| Crystal | Space group | Case | Theory | Atomic volume [Å³/atom] |
|---|---|---|---|---|
| FeCoPdNi | Pmmm | +3% biaxial strain in the (100) plane | EAM (force field) | 12.4 |